{"formula": "ZrTa3Ir4Si4", "sg": "Pm", "xc": "vdW-DF3-opt1", "density of states N(E) averaged over approximately EF ± 0.4 eV [states/eV per atom]": 0.421}
{"formula": "MgYAg6", "sg": "C2/m", "case": "Ta substituting for Y, 1 in 4", "xc": "DFT (PBEsol)", "density of states N(E) averaged over approximately EF ± 0.4 eV [states/eV per atom]": 0.361}
{"formula": "Ta6MoC7", "sg": "C2/m", "xc": "revTPSS", "density of states N(E) averaged over approximately EF ± 0.4 eV [states/eV per atom]": 0.332}
{"formula": "Ti2PBi", "sg": "P63/mmc", "case": "neutral point defect P(Bi), 32-atom cell", "xc": "r2SCAN+D3(BJ)+SOC", "density of states N(E) averaged over approximately EF ± 0.4 eV [states/eV per atom]": 0.562}
{"formula": "HfPd6In", "sg": "P4/mmm", "xc": "PBEsol+SOC", "remark": "doubtful: the average over energy may be far from the value at the Fermi level itself, and can even change the other way", "density of states N(E) averaged over approximately EF ± 0.4 eV [states/eV per atom]": 0.490}
{"formula": "Sc2Cu3Ga", "sg": "R-3m", "xc": "N12", "density of states N(E) averaged over approximately EF ± 0.4 eV [states/eV per atom]": 0.851}
{"formula": "TiZrCN", "sg": "R3m", "xc": "DFT (PBEsol)", "density of states N(E) averaged over approximately EF ± 0.4 eV [states/eV per atom]": 0.292}
{"formula": "ScRhGaAl4", "sg": "P4/mmm", "xc": "hybrid DFT (HSE06)", "density of states N(E) averaged over approximately EF ± 0.4 eV [states/eV per atom]": 0.230}
{"formula": "AlFe9Si6", "sg": "P1", "case": "middle pair", "xc": "DFT (r2SCAN)", "density of states N(E) averaged over approximately EF ± 0.4 eV [states/eV per atom]": 0.588, "DOS spin polarization near EF [%]": -47.54, "largest local magnetic moment (spin contribution) [Bohr magnetons]": 2.316}
{"formula": "La2Pd4Ge3Si", "sg": "P-4m2", "case": "neutral point defect V(Pd) (site 1 of 3), 30-atom cell", "xc": "DFT (r2SCAN)", "density of states N(E) averaged over approximately EF ± 0.4 eV [states/eV per atom]": 0.520}
{"formula": "LaNiN", "sg": "P42/mmc", "xc": "r2SCAN+rVV10", "density of states N(E) averaged over approximately EF ± 0.4 eV [states/eV per atom]": 0.474}
{"formula": "Sc4Au3Ge", "sg": "R-3m", "case": "neutral point defect V(Sc) (14-fold site), 32-atom cell", "xc": "DFT (r2SCAN)", "remark": "doubtful: the average over energy may be far from the value at the Fermi level itself, and can even change the other way", "density of states N(E) averaged over approximately EF ± 0.4 eV [states/eV per atom]": 0.618}
{"formula": "NbIrZn", "sg": "P-62m", "case": "point defect Li(Zn), 1 in 9", "xc": "DFT (r2SCAN)", "density of states N(E) averaged over approximately EF ± 0.4 eV [states/eV per atom]": 0.644}
{"formula": "AgPtCuAl5", "sg": "Cmcm", "xc": "DFT (r2SCAN)", "density of states N(E) averaged over approximately EF ± 0.4 eV [states/eV per atom]": 0.348, "ΔE_mix vs. Cmmm Ag2CuAl5 and Cmmm Pt2CuAl5 [meV per atom]": 6.169}
{"formula": "T′-phase lanthanum copper oxide", "case": "point defect Pb(Cu), 1 in 5", "xc": "vdW-DF3-opt2", "density of states N(E) averaged over approximately EF ± 0.4 eV [states/eV per atom]": 0.108}
{"formula": "Ru6Pt", "sg": "P-3m1", "xc": "hybrid DFT (HSE06)", "density of states N(E) averaged over approximately EF ± 0.4 eV [states/eV per atom]": 0.680, "isotropic shear modulus μ (Hill approximation) [GPa]": 167.1, "VRH Young's modulus [GPa]": 431.9, "C11 [GPa]": 596.7, "C12 [GPa]": 224.0, "C13 [GPa]": 215.3}